Simulation summary

rhombohedral LaPd$_{5}$Sb in R$\bar{3}$, No. 148
functional: DFT (r2SCAN)
elastic stiffness C15: -1.1 GPa

tetragonal ZrRuAl$_{5}$ in P4/mmm, No. 123
functional: DFT (r2SCAN)
elastic stiffness C11: 233 GPa
elastic stiffness C12: 48.1 GPa
elastic stiffness C13: 72.9 GPa
elastic stiffness C33: 240 GPa
elastic stiffness C44: 81.5 GPa
elastic stiffness C66: 61.0 GPa

K2Nb3Br9 in C2/m
functional: r²SCAN+rVV10
remark: elastically unstable
elastic stiffness C46: -0.8 GPa

Sc4IrAg3 in P4/mmm
functional: DFT (r2SCAN)
elastic stiffness C11: 115 GPa
elastic stiffness C12: 105 GPa
elastic stiffness C13: 90.7 GPa
elastic stiffness C33: 123 GPa
elastic stiffness C44: 55.2 GPa
elastic stiffness C66: 43.2 GPa

orthorhombic NdYbSe$_{3}$ in Cmcm, No. 63
functional: r²SCAN+rVV10
elastic stiffness C11: 130 GPa
elastic stiffness C12: 39.8 GPa
elastic stiffness C13: 39.7 GPa
elastic stiffness C22: 84.1 GPa
elastic stiffness C23: 59.9 GPa
elastic stiffness C33: 107 GPa

tetragonal Ti$_{5}$Co$_{4}$Rh in P4/mmm, No. 123
functional: DFT (r2SCAN)
elastic stiffness C11: 273 GPa
elastic stiffness C12: 110 GPa
elastic stiffness C13: 116 GPa
elastic stiffness C33: 286 GPa
elastic stiffness C44: 85.3 GPa
elastic stiffness C66: 86.3 GPa

monoclinic Y$_{4}$SbTeSe$_{2}$ in P2/m, No. 10
functional: r²SCAN+rVV10
elastic stiffness C46: 27.2 GPa

ZrNb3Fe8 in R3m
functional: DFT (r2SCAN)
elastic stiffness C11: 286 GPa
elastic stiffness C12: 96.6 GPa
elastic stiffness C13: 95.8 GPa
elastic stiffness C33: 291 GPa
elastic stiffness C44: 85.8 GPa
elastic stiffness C14: -10.3 GPa

triclinic Gd$_{3}$Y$_{13}$O$_{24}$ in P1, No. 1
functional: DFT (r2SCAN)
elastic stiffness C44: 66.9 GPa
elastic stiffness C55: 60.6 GPa
elastic stiffness C66: 60.5 GPa
elastic stiffness C14: 0.0 GPa
elastic stiffness C15: 0.0 GPa
elastic stiffness C16: 0.0 GPa

tetragonal LiAlH$_{4}$ in I4$_{1}$/a, No. 88
functional: r²SCAN+rVV10
elastic stiffness C16: 2.3 GPa

tetragonal CaAu$_{2}$Ga$_{2}$ in P4/nmm, No. 129
functional: DFT (r2SCAN)
elastic stiffness C11: 116 GPa
elastic stiffness C12: 53.5 GPa
elastic stiffness C13: 77.7 GPa
elastic stiffness C33: 128 GPa
elastic stiffness C44: 25.4 GPa
elastic stiffness C66: 18.0 GPa

V2Te2O9 in P21/c
functional: DFT (r2SCAN)
elastic stiffness C44: 51.4 GPa
elastic stiffness C55: 22.3 GPa
elastic stiffness C66: 32.5 GPa
elastic stiffness C15: 16.6 GPa
elastic stiffness C25: -3.7 GPa
elastic stiffness C35: -5.2 GPa

monoclinic Ba$_{2}$V$_{2}$Te$_{2}$O$_{11}$ in P2$_{1}$/m, No. 11
functional: DFT (r2SCAN)
elastic stiffness C44: 26.5 GPa
elastic stiffness C55: 20.6 GPa
elastic stiffness C66: 16.0 GPa
elastic stiffness C15: -6.0 GPa
elastic stiffness C25: 7.8 GPa
elastic stiffness C35: 5.8 GPa

hexagonal Mg$_{2}$Mn$_{12}$P$_{7}$ in P$\bar{6}$, No. 174
functional: DFT (r2SCAN)
elastic stiffness C11: 194 GPa
elastic stiffness C12: 58.7 GPa
elastic stiffness C13: 58.4 GPa
elastic stiffness C33: 164 GPa
elastic stiffness C44: 78.5 GPa

triclinic C$_{18}$H$_{26}$N$_{2}$O$_{20}$Yb$_{2}$ in P$\bar{1}$, No. 2
functional: r²SCAN+rVV10
elastic stiffness C44: 7.3 GPa
elastic stiffness C55: 17.7 GPa
elastic stiffness C66: 10.1 GPa
elastic stiffness C14: -4.4 GPa
elastic stiffness C15: 12.7 GPa
elastic stiffness C16: 3.5 GPa

CrO(PO4) in Cc
functional: r²SCAN+U
elastic stiffness C44: 20.4 GPa
elastic stiffness C55: 62.9 GPa
elastic stiffness C66: 67.0 GPa
elastic stiffness C15: -61.6 GPa
elastic stiffness C25: -11.5 GPa
elastic stiffness C35: -40.5 GPa